Relaxed structures from a DFT study of the reaction O-H* + SiH2(NMe2)2 → O-SiH2(NMe2)* + HNMe2 (first ligand exchange) on α-cristobalite SiO2(101) with 4.9 single silanols per nm²

They can include metastable forms, forms that only their symmetry keeps from distorting, and reference structures, such as a clean host or a free molecule. Many lattices were held, and may come from another functional. Learned potentials proposed many of the starting structures, and made any amorphous part.

A slab (4 C, 30 H, 2 N, 64 O and 33 Si atoms), relaxed in r2SCAN+rVV10 with the first 40 atoms held:
133
Lattice="12.8567 0 0 -2.0524 12.6918 0 0 0 27.5" pbc="T T F"
H 7.08 2.814 6
H 3.353 5.987 6
H -0.375 9.16 6
H 8.755 12.333 6
H 1.73 0.184 6.474
H 10.859 3.357 6.474
H 7.132 6.53 6.474
H 3.405 9.703 6.474
O 5.86 1.102 7.332
O 2.133 4.275 7.332
O 11.262 7.448 7.332
O 7.535 10.621 7.332
Si 6.589 2.542 7.355
Si 2.862 5.715 7.355
Si -0.866 8.888 7.355
Si 8.264 12.061 7.355
Si 2.254 0.295 7.843
O 9.267 0.518 7.773
Si 11.383 3.467 7.843
O 5.539 3.691 7.773
Si 7.656 6.64 7.843
O 1.812 6.864 7.773
Si 3.929 9.813 7.843
O 10.941 10.037 7.773
O 0 2.816 7.898
O 9.129 5.989 7.898
O 5.402 9.162 7.898
O 1.675 12.335 7.898
Si 5.232 0.017 8.345
O 2.383 1.84 8.29
Si 1.505 3.19 8.345
O 11.512 5.013 8.29
Si 10.634 6.363 8.345
O 7.785 8.186 8.29
Si 6.907 9.536 8.345
O 4.058 11.358 8.29
O 7.806 2.577 8.414
O 4.078 5.75 8.414
O 0.351 8.923 8.414
O 9.481 12.096 8.414
Si 1.644 8.066 8.849
Si 10.78 11.239 8.849
Si 9.108 1.722 8.85
O 10.409 2.678 8.864
Si 5.377 4.893 8.858
O 6.681 5.847 8.866
O 2.955 9.012 8.869
O -0.772 12.192 8.866
O 5.264 0.627 9.838
O 1.547 3.835 9.821
O 10.669 7.01 9.82
O 6.933 10.132 9.848
O 8.935 1.152 10.35
O 1.374 7.503 10.339
O 10.569 10.664 10.343
O 5.185 4.338 10.367
O 0.131 2.119 11.207
O 9.21 5.327 11.207
Si 4.634 0.353 11.296
Si 0.89 3.549 11.26
Si 10.003 6.739 11.257
O 5.476 8.492 11.302
Si 6.283 9.899 11.307
O 1.802 11.622 11.276
O 3.6 1.551 11.632
O -0.156 4.728 11.608
O 8.984 7.94 11.608
O 5.296 11.127 11.641
Si 9.428 1.367 11.877
Si 5.663 4.518 11.907
Si 1.902 7.638 11.859
Si 11.089 10.852 11.864
O 3.373 6.987 11.952
O -0.301 10.205 12.037
O 10.902 0.751 12.116
O 7.146 3.919 12.121
O 9.541 2.934 12.262
O 5.754 6.074 12.343
O 2.06 9.184 12.325
O -1.63 12.41 12.268
O 5.796 0.38 12.415
Si 12.454 1.103 12.358
O 2.051 3.563 12.386
Si 8.69 4.303 12.358
O 11.164 6.734 12.384
Si 4.871 7.425 12.368
O 7.447 9.89 12.441
Si 1.232 10.577 12.381
O 8.389 0.593 12.832
Si 3.364 2.691 12.757
O 4.636 3.688 12.846
Si -0.389 5.852 12.752
O 0.89 6.839 12.839
Si 8.801 9.056 12.768
O 10.042 10.089 12.83
Si 5.089 12.244 12.807
O -0.18 1.808 13.815
O 8.892 5.02 13.812
O 4.943 8.045 13.869
O 1.376 11.261 13.851
H 4.259 8.685 14.132
H 0.728 1.77 14.152
O 2.996 1.985 14.181
H 9.797 5.014 14.156
O -0.746 5.128 14.167
H 8.544 7.388 14.224
O 8.642 8.349 14.222
O 4.962 11.566 14.228
H -0.44 4.22 14.282
H 3.393 1.121 14.353
H 2.048 10.87 14.433
H 6.407 9.683 14.741
H 6.4 1.057 14.808
H 3.473 10.005 15.066
H 7.286 11.832 15.112
N 6.3 10.056 15.687
H 8.344 10.591 15.845
Si 4.504 10.928 15.754
C 6.185 1.089 15.871
C 7.363 11.07 15.887
H 5.213 1.586 16.005
H 6.938 1.734 16.348
H 5.703 8.179 16.42
H 7.458 8.495 16.504
N 4.126 12.458 16.474
C 6.465 8.93 16.627
H 7.225 11.533 16.866
H 4.35 10.211 17.076
H 6.335 9.299 17.644
C 3.743 12.572 17.872
H 4.796 0.328 17.969
H 3.729 11.594 18.35
H 6.496 0.529 18.419

A slab (4 C, 30 H, 2 N, 64 O and 33 Si atoms), relaxed in r2SCAN+rVV10 with the first 40 atoms held:
133
Lattice="12.8567 0 0 -2.0524 12.6918 0 0 0 27.5" pbc="T T F"
H 7.08 2.814 6
H 3.353 5.987 6
H -0.375 9.16 6
H 8.755 12.333 6
H 1.73 0.184 6.474
H 10.859 3.357 6.474
H 7.132 6.53 6.474
H 3.405 9.703 6.474
O 5.86 1.102 7.332
O 2.133 4.275 7.332
O 11.262 7.448 7.332
O 7.535 10.621 7.332
Si 6.589 2.542 7.355
Si 2.862 5.715 7.355
Si -0.866 8.888 7.355
Si 8.264 12.061 7.355
Si 2.254 0.295 7.843
O 9.267 0.518 7.773
Si 11.383 3.467 7.843
O 5.539 3.691 7.773
Si 7.656 6.64 7.843
O 1.812 6.864 7.773
Si 3.929 9.813 7.843
O 10.941 10.037 7.773
O 0 2.816 7.898
O 9.129 5.989 7.898
O 5.402 9.162 7.898
O 1.675 12.335 7.898
Si 5.232 0.017 8.345
O 2.383 1.84 8.29
Si 1.505 3.19 8.345
O 11.512 5.013 8.29
Si 10.634 6.363 8.345
O 7.785 8.186 8.29
Si 6.907 9.536 8.345
O 4.058 11.358 8.29
O 7.806 2.577 8.414
O 4.078 5.75 8.414
O 0.351 8.923 8.414
O 9.481 12.096 8.414
Si 1.644 8.066 8.849
Si 10.78 11.239 8.849
Si 9.108 1.721 8.851
O 10.409 2.678 8.865
Si 5.377 4.893 8.858
O 6.682 5.847 8.866
O 2.955 9.012 8.869
O -0.772 12.193 8.867
O 5.261 0.632 9.835
O 1.545 3.838 9.819
O 10.671 7.007 9.821
O 6.929 10.134 9.849
O 1.375 7.503 10.339
O 10.572 10.665 10.343
O 8.937 1.151 10.352
O 5.186 4.336 10.366
O 0.132 2.12 11.206
O 9.21 5.324 11.208
Si 4.632 0.356 11.293
Si 0.888 3.551 11.258
Si 10.002 6.736 11.257
O 5.478 8.486 11.3
Si 6.282 9.895 11.309
O 1.803 11.624 11.275
O 3.595 1.551 11.632
O -0.16 4.728 11.607
O 8.984 7.939 11.603
O 5.291 11.118 11.655
Si 9.428 1.363 11.881
Si 5.663 4.515 11.907
Si 1.902 7.639 11.859
Si 11.091 10.852 11.865
O 3.372 6.988 11.957
O -0.299 10.207 12.043
O 10.905 0.753 12.121
O 7.145 3.917 12.124
O 9.539 2.93 12.267
O 5.754 6.071 12.342
O 2.061 9.185 12.326
O -1.628 12.41 12.269
O 5.801 0.389 12.404
Si 12.457 1.104 12.359
O 2.05 3.571 12.382
Si 8.69 4.3 12.361
O 11.16 6.733 12.386
Si 4.873 7.423 12.369
O 7.448 9.885 12.442
Si 1.235 10.58 12.383
O 8.394 0.583 12.835
Si 3.359 2.694 12.755
O 4.636 3.684 12.846
Si -0.391 5.853 12.751
O 0.889 6.84 12.837
Si 8.803 9.052 12.765
O 10.042 10.087 12.828
Si 5.085 12.245 12.813
O -0.168 1.81 13.814
O 8.895 5.018 13.814
O 4.951 8.046 13.869
O 1.388 11.267 13.85
H 0.745 1.778 14.142
H 4.26 8.674 14.14
O 2.978 1.992 14.177
H 9.803 5.016 14.152
O -0.747 5.127 14.166
H 8.554 7.38 14.219
O 8.65 8.341 14.218
O 4.93 11.582 14.237
H -0.432 4.222 14.282
H 3.386 1.137 14.366
H 2.046 10.863 14.44
H 6.399 9.692 14.724
H 5.94 0.952 14.752
H 3.477 9.985 15.087
H 7.273 11.85 15.071
N 6.308 10.07 15.669
C 5.948 1.039 15.835
H 8.352 10.616 15.786
Si 4.496 10.924 15.764
C 7.369 11.09 15.846
H 4.996 1.492 16.146
H 6.741 1.748 16.115
H 5.728 8.198 16.429
H 7.484 8.512 16.462
N 4.072 12.441 16.484
C 6.495 8.949 16.611
H 7.249 11.555 16.826
H 4.387 10.21 17.091
H 6.393 9.323 17.629
C 3.834 12.577 17.911
H 4.855 0.206 18.114
H 6.553 0.644 18.347
H 4.003 11.63 18.422

A slab (4 C, 30 H, 2 N, 64 O and 33 Si atoms), relaxed in r2SCAN+rVV10 with the first 40 atoms held:
133
Lattice="12.8567 0 0 -2.0524 12.6918 0 0 0 27.5" pbc="T T F"
H 7.08 2.814 6
H 3.353 5.987 6
H -0.375 9.16 6
H 8.755 12.333 6
H 1.73 0.184 6.474
H 10.859 3.357 6.474
H 7.132 6.53 6.474
H 3.405 9.703 6.474
O 5.86 1.102 7.332
O 2.133 4.275 7.332
O 11.262 7.448 7.332
O 7.535 10.621 7.332
Si 6.589 2.542 7.355
Si 2.862 5.715 7.355
Si -0.866 8.888 7.355
Si 8.264 12.061 7.355
Si 2.254 0.295 7.843
O 9.267 0.518 7.773
Si 11.383 3.467 7.843
O 5.539 3.691 7.773
Si 7.656 6.64 7.843
O 1.812 6.864 7.773
Si 3.929 9.813 7.843
O 10.941 10.037 7.773
O 0 2.816 7.898
O 9.129 5.989 7.898
O 5.402 9.162 7.898
O 1.675 12.335 7.898
Si 5.232 0.017 8.345
O 2.383 1.84 8.29
Si 1.505 3.19 8.345
O 11.512 5.013 8.29
Si 10.634 6.363 8.345
O 7.785 8.186 8.29
Si 6.907 9.536 8.345
O 4.058 11.358 8.29
O 7.806 2.577 8.414
O 4.078 5.75 8.414
O 0.351 8.923 8.414
O 9.481 12.096 8.414
Si 1.644 8.066 8.849
Si 10.78 11.239 8.849
Si 9.108 1.721 8.852
O 10.409 2.677 8.864
Si 5.378 4.893 8.858
O 6.682 5.847 8.866
O 2.955 9.012 8.869
O -0.773 12.193 8.866
O 5.259 0.632 9.835
O 1.546 3.837 9.82
O 10.671 7.007 9.821
O 6.93 10.134 9.848
O 1.375 7.502 10.338
O 10.574 10.665 10.344
O 8.934 1.152 10.352
O 5.187 4.338 10.367
O 0.131 2.119 11.206
O 9.213 5.323 11.208
Si 4.632 0.357 11.294
Si 0.888 3.55 11.258
Si 10.003 6.736 11.257
O 5.477 8.489 11.299
Si 6.282 9.897 11.309
O 1.802 11.625 11.277
O 3.596 1.553 11.635
O -0.159 4.728 11.606
O 8.984 7.937 11.603
O 5.293 11.121 11.653
Si 9.426 1.362 11.882
Si 5.663 4.518 11.908
Si 1.903 7.639 11.858
Si 11.092 10.852 11.866
O 3.373 6.987 11.956
O -0.297 10.209 12.046
O 10.903 0.751 12.118
O 7.146 3.92 12.125
O 9.538 2.929 12.268
O 5.756 6.075 12.343
O 2.062 9.184 12.324
O -1.63 12.411 12.271
O 5.802 0.391 12.404
Si 12.454 1.103 12.359
O 2.049 3.57 12.383
Si 8.691 4.3 12.361
O 11.161 6.734 12.385
Si 4.873 7.425 12.368
O 7.448 9.886 12.441
Si 1.237 10.58 12.385
O 8.393 0.582 12.838
Si 3.36 2.696 12.758
O 4.636 3.688 12.846
Si -0.39 5.853 12.75
O 0.89 6.84 12.837
Si 8.803 9.051 12.764
O 10.043 10.086 12.828
Si 5.084 12.244 12.814
O -0.176 1.81 13.815
O 8.897 5.018 13.814
O 4.949 8.049 13.868
O 1.396 11.264 13.852
H 0.734 1.774 14.148
H 4.261 8.681 14.138
O 2.982 1.998 14.182
H 9.806 5.017 14.151
O -0.746 5.128 14.165
H 8.555 7.38 14.218
O 8.65 8.341 14.217
O 4.925 11.575 14.235
H -0.431 4.223 14.283
H 3.399 1.151 14.381
H 2.054 10.858 14.441
H 6.408 9.702 14.72
H 5.936 0.949 14.762
H 3.478 9.995 15.111
H 7.268 11.87 15.082
N 6.32 10.077 15.667
C 5.986 1.045 15.843
H 8.364 10.63 15.762
Si 4.512 10.928 15.774
C 7.38 11.098 15.844
H 6.795 1.75 16.086
H 5.049 1.508 16.184
H 5.749 8.198 16.419
H 7.503 8.522 16.456
N 4.124 12.452 16.496
C 6.512 8.953 16.605
H 7.271 11.547 16.833
H 4.409 10.216 17.103
H 6.406 9.324 17.624
C 3.922 12.598 17.928
H 4.942 0.206 18.159
H 6.637 0.686 18.334
H 4.129 11.661 18.444

A slab (4 C, 30 H, 2 N, 64 O and 33 Si atoms), relaxed in r2SCAN+rVV10 with the first 40 atoms held:
133
Lattice="12.8567 0 0 -2.0524 12.6918 0 0 0 27.5" pbc="T T F"
H 7.08 2.814 6
H 3.353 5.987 6
H -0.375 9.16 6
H 8.755 12.333 6
H 1.73 0.184 6.474
H 10.859 3.357 6.474
H 7.132 6.53 6.474
H 3.405 9.703 6.474
O 5.86 1.102 7.332
O 2.133 4.275 7.332
O 11.262 7.448 7.332
O 7.535 10.621 7.332
Si 6.589 2.542 7.355
Si 2.862 5.715 7.355
Si -0.866 8.888 7.355
Si 8.264 12.061 7.355
Si 2.254 0.295 7.843
O 9.267 0.518 7.773
Si 11.383 3.467 7.843
O 5.539 3.691 7.773
Si 7.656 6.64 7.843
O 1.812 6.864 7.773
Si 3.929 9.813 7.843
O 10.941 10.037 7.773
O 0 2.816 7.898
O 9.129 5.989 7.898
O 5.402 9.162 7.898
O 1.675 12.335 7.898
Si 5.232 0.017 8.345
O 2.383 1.84 8.29
Si 1.505 3.19 8.345
O 11.512 5.013 8.29
Si 10.634 6.363 8.345
O 7.785 8.186 8.29
Si 6.907 9.536 8.345
O 4.058 11.358 8.29
O 7.806 2.577 8.414
O 4.078 5.75 8.414
O 0.351 8.923 8.414
O 9.481 12.096 8.414
Si 9.108 1.723 8.847
O 10.407 2.68 8.864
Si 5.374 4.888 8.859
O 6.679 5.844 8.867
Si 1.646 8.072 8.861
O 2.965 9.005 8.864
Si 10.78 11.237 8.851
O -0.776 12.194 8.865
O 5.313 0.642 9.821
O 1.538 3.836 9.821
O 10.667 6.998 9.825
O 6.912 10.128 9.854
O 8.938 1.152 10.349
O 10.557 10.661 10.34
O 5.167 4.31 10.359
O 1.387 7.589 10.382
Si 4.61 0.327 11.237
O 0.062 2.159 11.202
O 9.142 5.349 11.195
Si 9.972 6.741 11.249
O 1.841 11.576 11.174
Si 0.872 3.563 11.258
O 5.497 8.466 11.335
Si 6.279 9.888 11.319
O 3.557 1.532 11.491
O -0.132 4.777 11.606
O 8.972 7.963 11.583
O 5.277 11.107 11.676
Si 9.413 1.392 11.876
Si 5.602 4.459 11.913
Si 1.856 7.769 11.924
Si 11.098 10.864 11.856
O -0.293 10.244 12.028
O 7.103 3.907 12.148
O 3.317 7.083 12.054
O 10.873 0.775 12.166
O 9.512 2.961 12.249
O -1.662 12.433 12.234
O 5.659 6.019 12.344
O 5.765 0.41 12.38
Si 12.434 1.123 12.359
O 2.031 3.52 12.385
Si 8.644 4.319 12.351
O 11.108 6.711 12.397
Si 4.853 7.413 12.389
O 7.447 9.905 12.448
O 2.015 9.284 12.465
Si 1.214 10.732 12.453
Si 3.317 2.58 12.699
O 8.358 0.619 12.823
O 4.594 3.583 12.837
Si -0.402 5.887 12.753
Si 8.806 9.067 12.754
O 10.044 10.099 12.829
Si 5.053 12.29 12.759
O 0.828 6.926 12.861
O -0.153 1.812 13.817
O 8.867 5.037 13.805
O 1.327 11.616 13.754
H 3.087 0.722 13.918
O 5.014 8.034 13.896
O 2.957 1.706 14.025
H 0.774 1.755 14.106
H 9.783 5.032 14.123
O -0.733 5.135 14.165
H 8.595 7.365 14.18
O 8.63 8.331 14.198
O 4.919 11.66 14.228
H -0.423 4.224 14.251
H 4.216 8.429 14.266
H 6.406 9.516 14.722
H 7.424 11.659 14.736
H 2.329 11.731 14.926
H 5.659 1.057 15.159
N 6.371 10.044 15.599
H 8.445 10.477 15.597
C 7.492 11.009 15.608
H 3.922 9.642 15.702
Si 4.594 10.97 15.664
N 2.905 11.877 15.832
C 5.148 0.638 16.026
H 4.183 1.136 16.127
H 7.423 11.614 16.515
H 5.728 8.313 16.605
H 7.486 8.587 16.646
C 6.508 9.069 16.695
H 1.877 10.267 16.713
H 5.747 0.81 16.924
C 2.092 11.315 16.923
H 5.054 11.569 16.949
H 1.147 11.858 16.999
H 6.405 9.592 17.649
H 2.63 11.394 17.873

A slab (4 C, 30 H, 2 N, 64 O and 33 Si atoms), relaxed in r2SCAN+rVV10 with the first 40 atoms held:
133
Lattice="12.8567 0 0 -2.0524 12.6918 0 0 0 27.5" pbc="T T F"
H 7.08 2.814 6
H 3.353 5.987 6
H -0.375 9.16 6
H 8.755 12.333 6
H 1.73 0.184 6.474
H 10.859 3.357 6.474
H 7.132 6.53 6.474
H 3.405 9.703 6.474
O 5.86 1.102 7.332
O 2.133 4.275 7.332
O 11.262 7.448 7.332
O 7.535 10.621 7.332
Si 6.589 2.542 7.355
Si 2.862 5.715 7.355
Si -0.866 8.888 7.355
Si 8.264 12.061 7.355
Si 2.254 0.295 7.843
O 9.267 0.518 7.773
Si 11.383 3.467 7.843
O 5.539 3.691 7.773
Si 7.656 6.64 7.843
O 1.812 6.864 7.773
Si 3.929 9.813 7.843
O 10.941 10.037 7.773
O 0 2.816 7.898
O 9.129 5.989 7.898
O 5.402 9.162 7.898
O 1.675 12.335 7.898
Si 5.232 0.017 8.345
O 2.383 1.84 8.29
Si 1.505 3.19 8.345
O 11.512 5.013 8.29
Si 10.634 6.363 8.345
O 7.785 8.186 8.29
Si 6.907 9.536 8.345
O 4.058 11.358 8.29
O 7.806 2.577 8.414
O 4.078 5.75 8.414
O 0.351 8.923 8.414
O 9.481 12.096 8.414
Si 9.108 1.723 8.847
O 10.408 2.68 8.865
Si 5.375 4.888 8.859
O 6.679 5.845 8.868
Si 1.646 8.072 8.861
O 2.965 9.005 8.865
Si 10.78 11.237 8.851
O -0.776 12.194 8.865
O 5.314 0.641 9.821
O 1.539 3.834 9.822
O 10.668 6.996 9.826
O 6.911 10.13 9.854
O 10.556 10.661 10.341
O 8.938 1.154 10.35
O 5.168 4.308 10.358
O 1.386 7.587 10.381
Si 4.61 0.325 11.236
O 0.064 2.156 11.206
O 9.147 5.343 11.198
O 1.841 11.575 11.171
Si 0.874 3.559 11.26
Si 9.975 6.736 11.251
O 5.501 8.462 11.331
Si 6.28 9.886 11.319
O 3.557 1.529 11.491
O -0.13 4.773 11.61
O 8.974 7.957 11.585
O 5.275 11.099 11.684
Si 9.413 1.389 11.878
Si 5.604 4.457 11.912
Si 1.858 7.766 11.922
Si 11.099 10.861 11.856
O -0.292 10.24 12.024
O 7.104 3.904 12.147
O 3.32 7.081 12.051
O 10.873 0.772 12.168
O -1.662 12.43 12.238
O 9.512 2.957 12.257
O 5.661 6.016 12.344
O 5.764 0.407 12.38
Si 12.434 1.12 12.361
O 2.033 3.516 12.388
Si 8.645 4.315 12.353
O 11.112 6.708 12.399
Si 4.856 7.41 12.386
O 7.45 9.902 12.446
Si 1.215 10.729 12.449
O 2.017 9.281 12.461
Si 3.32 2.577 12.7
O 8.358 0.614 12.824
O 4.596 3.582 12.836
Si -0.399 5.884 12.756
Si 8.808 9.064 12.754
O 10.046 10.094 12.829
Si 5.051 12.288 12.762
O 0.831 6.924 12.861
O -0.154 1.808 13.821
O 8.864 5.035 13.808
O 1.328 11.613 13.751
H 3.092 0.719 13.919
O 5.018 8.031 13.892
O 2.964 1.703 14.027
H 0.773 1.752 14.11
H 9.78 5.036 14.125
H -0.425 4.22 14.249
O -0.725 5.135 14.17
H 8.59 7.363 14.179
O 8.631 8.329 14.198
O 4.913 11.667 14.235
H 4.223 8.434 14.26
H 6.412 9.52 14.714
H 7.419 11.667 14.727
H 2.324 11.713 14.926
H 5.648 1.043 15.202
N 6.376 10.047 15.591
H 8.448 10.492 15.587
C 7.491 11.018 15.599
H 3.93 9.628 15.698
Si 4.592 10.96 15.665
N 2.894 11.849 15.837
C 5.121 0.609 16.052
H 4.15 1.098 16.138
H 7.42 11.623 16.506
H 5.746 8.311 16.597
H 7.502 8.593 16.631
C 6.522 9.071 16.686
H 1.869 10.219 16.683
C 2.08 11.263 16.914
H 5.7 0.775 16.965
H 5.046 11.551 16.955
H 1.133 11.802 16.998
H 6.419 9.591 17.641
H 2.614 11.326 17.868

A slab (4 C, 30 H, 2 N, 64 O and 33 Si atoms), relaxed in r2SCAN+rVV10 with the first 40 atoms held:
133
Lattice="12.8567 0 0 -2.0524 12.6918 0 0 0 27.5" pbc="T T F"
H 7.08 2.814 6
H 3.353 5.987 6
H -0.375 9.16 6
H 8.755 12.333 6
H 1.73 0.184 6.474
H 10.859 3.357 6.474
H 7.132 6.53 6.474
H 3.405 9.703 6.474
O 5.86 1.102 7.332
O 2.133 4.275 7.332
O 11.262 7.448 7.332
O 7.535 10.621 7.332
Si 6.589 2.542 7.355
Si 2.862 5.715 7.355
Si -0.866 8.888 7.355
Si 8.264 12.061 7.355
Si 2.254 0.295 7.843
O 9.267 0.518 7.773
Si 11.383 3.467 7.843
O 5.539 3.691 7.773
Si 7.656 6.64 7.843
O 1.812 6.864 7.773
Si 3.929 9.813 7.843
O 10.941 10.037 7.773
O 0 2.816 7.898
O 9.129 5.989 7.898
O 5.402 9.162 7.898
O 1.675 12.335 7.898
Si 5.232 0.017 8.345
O 2.383 1.84 8.29
Si 1.505 3.19 8.345
O 11.512 5.013 8.29
Si 10.634 6.363 8.345
O 7.785 8.186 8.29
Si 6.907 9.536 8.345
O 4.058 11.358 8.29
O 7.806 2.577 8.414
O 4.078 5.75 8.414
O 0.351 8.923 8.414
O 9.481 12.096 8.414
Si 10.775 11.237 8.846
Si 9.109 1.722 8.851
O 10.41 2.677 8.865
Si 5.378 4.895 8.86
O 6.684 5.845 8.864
Si 1.644 8.064 8.856
O 2.953 9.016 8.866
O -0.772 12.187 8.868
O 5.269 0.636 9.835
O 1.543 3.829 9.824
O 10.715 7.003 9.814
O 6.907 10.124 9.859
O 1.395 7.5 10.347
O 10.507 10.662 10.327
O 8.939 1.158 10.357
O 5.196 4.349 10.373
O 0.129 2.116 11.218
O 9.202 5.337 11.175
Si 10.012 6.739 11.228
Si 4.623 0.378 11.286
Si 0.882 3.55 11.264
Si 6.3 9.887 11.341
O 1.814 11.642 11.294
O 5.47 8.505 11.367
O 9 7.957 11.515
O 3.6 1.582 11.622
O -0.162 4.731 11.61
O 5.338 11.135 11.717
Si 11.068 10.825 11.833
Si 9.441 1.392 11.879
Si 5.663 4.554 11.916
Si 1.909 7.661 11.877
O -0.325 10.16 11.907
O 3.371 7.006 12.001
O 10.902 0.762 12.135
O 7.148 3.948 12.144
O -1.641 12.382 12.241
O 9.55 2.959 12.253
Si 8.697 4.326 12.343
O 2.027 9.215 12.313
Si 1.168 10.584 12.348
O 5.786 0.403 12.416
Si 12.465 1.083 12.362
O 2.039 3.568 12.395
O 5.744 6.098 12.367
O 11.141 6.727 12.385
Si 4.857 7.461 12.462
O 7.48 9.858 12.456
Si -0.395 5.865 12.746
Si 8.828 9.007 12.736
O 8.384 0.648 12.849
Si 3.365 2.717 12.757
O 4.642 3.705 12.849
O 0.874 6.858 12.836
O 10.061 10.049 12.83
Si 5.096 12.303 12.8
O -0.139 1.762 13.826
O 8.943 5.053 13.791
O 1.085 11.237 13.827
O 4.773 8.076 13.931
H 8.794 7.2 14.044
H 0.774 1.706 14.146
H 9.856 5.006 14.119
O 8.72 8.163 14.123
H 1.712 11.906 14.141
O 3.019 2.009 14.182
O -0.763 5.14 14.162
H -0.395 4.26 14.308
O 4.913 11.698 14.285
H 3.629 1.316 14.5
H 5.428 8.592 14.491
H 6.318 1.619 14.962
H 7.644 10.634 15.018
H 7.144 8.34 15.36
H 3.105 10.292 15.456
N 4.873 0.212 15.624
Si 3.912 11.52 15.55
C 5.636 1.467 15.801
H 4.955 2.321 15.838
N 6.509 9.028 15.761
C 7.326 10.224 15.978
H 6.738 10.985 16.49
H 8.217 10.009 16.585
H 1.272 11.818 16.565
C 3.891 0.049 16.712
H 3.188 0.888 16.706
H 6.22 1.457 16.734
H 5.412 7.577 16.798
H 4.711 11.542 16.798
C 5.967 8.493 17.008
H 5.275 9.216 17.447
H 4.37 0.02 17.703
H 6.747 8.275 17.753

A slab (4 C, 30 H, 2 N, 64 O and 33 Si atoms), relaxed in r2SCAN+rVV10 with the first 40 atoms held:
133
Lattice="12.8567 0 0 -2.0524 12.6918 0 0 0 27.5" pbc="T T F"
H 7.08 2.814 6
H 3.353 5.987 6
H -0.375 9.16 6
H 8.755 12.333 6
H 1.73 0.184 6.474
H 10.859 3.357 6.474
H 7.132 6.53 6.474
H 3.405 9.703 6.474
O 5.86 1.102 7.332
O 2.133 4.275 7.332
O 11.262 7.448 7.332
O 7.535 10.621 7.332
Si 6.589 2.542 7.355
Si 2.862 5.715 7.355
Si -0.866 8.888 7.355
Si 8.264 12.061 7.355
Si 2.254 0.295 7.843
O 9.267 0.518 7.773
Si 11.383 3.467 7.843
O 5.539 3.691 7.773
Si 7.656 6.64 7.843
O 1.812 6.864 7.773
Si 3.929 9.813 7.843
O 10.941 10.037 7.773
O 0 2.816 7.898
O 9.129 5.989 7.898
O 5.402 9.162 7.898
O 1.675 12.335 7.898
Si 5.232 0.017 8.345
O 2.383 1.84 8.29
Si 1.505 3.19 8.345
O 11.512 5.013 8.29
Si 10.634 6.363 8.345
O 7.785 8.186 8.29
Si 6.907 9.536 8.345
O 4.058 11.358 8.29
O 7.806 2.577 8.414
O 4.078 5.75 8.414
O 0.351 8.923 8.414
O 9.481 12.096 8.414
Si 9.108 1.722 8.849
Si 1.643 8.062 8.849
Si 10.778 11.238 8.845
O 10.409 2.677 8.865
Si 5.38 4.895 8.856
O 6.684 5.848 8.863
O 2.951 9.015 8.869
O -0.772 12.189 8.867
O 5.256 0.643 9.828
O 1.564 3.821 9.829
O 10.7 7.009 9.816
O 6.898 10.142 9.853
O 1.372 7.472 10.326
O 10.54 10.657 10.331
O 8.939 1.152 10.352
O 5.216 4.339 10.366
O 0.166 2.091 11.209
O 9.244 5.314 11.186
Si 10.037 6.727 11.247
Si 4.634 0.389 11.291
Si 0.919 3.524 11.273
O 5.494 8.483 11.321
Si 6.301 9.88 11.34
O 1.826 11.648 11.301
O 3.607 1.585 11.632
O -0.138 4.695 11.621
O 9.014 7.919 11.593
Si 1.939 7.609 11.834
Si -1.75 10.817 11.836
O 5.32 11.099 11.762
Si 9.463 1.365 11.869
Si 5.695 4.54 11.903
O 3.406 6.958 11.893
O -0.281 10.162 11.932
O 10.931 0.737 12.093
O 7.177 3.929 12.14
Si 12.486 1.066 12.35
O 9.578 2.93 12.256
Si 8.729 4.299 12.343
O 2.07 9.164 12.268
Si 1.239 10.545 12.329
O -1.605 12.37 12.256
O 5.833 0.45 12.371
O 2.058 3.538 12.423
O 5.79 6.086 12.351
O 11.19 6.714 12.382
Si 4.873 7.434 12.408
O 7.504 9.873 12.43
Si -0.356 5.838 12.746
O 8.422 0.611 12.844
Si 3.402 2.707 12.788
O 4.669 3.714 12.842
O 0.928 6.817 12.829
Si 8.836 9.027 12.76
O 10.097 10.038 12.828
Si 5.096 12.307 12.805
O -0.146 1.755 13.815
O 8.973 5.017 13.798
O 1.359 11.218 13.806
O 4.778 8.09 13.854
H 9.89 4.981 14.113
H 8.816 7.296 14.135
H 0.75 1.67 14.171
O 3.135 2.021 14.23
O -0.726 5.13 14.172
O 8.696 8.255 14.192
H -0.369 4.244 14.313
O 4.85 11.778 14.309
H 3.843 1.439 14.6
H 6.732 1.941 14.58
H 5.418 7.904 14.647
H 1.43 10.622 14.555
H 6.916 5.762 15.177
H 5.544 2.958 15.394
C 6.161 2.06 15.503
H 7.211 8.045 15.639
N 5.294 0.894 15.729
Si 4.061 12.045 15.7
N 6.313 7.639 15.892
H 3.048 11 15.965
C 6.445 6.195 16.062
H 5.448 5.757 16.169
H 6.864 2.222 16.335
H 5.076 12.002 16.788
H 3.876 1.966 16.857
H 7.039 5.924 16.947
H 5.732 9.385 16.889
C 4.499 1.072 16.953
H 3.837 0.214 17.099
C 5.759 8.307 17.063
H 4.735 7.96 17.226
H 5.127 1.189 17.85
H 6.338 8.112 17.976
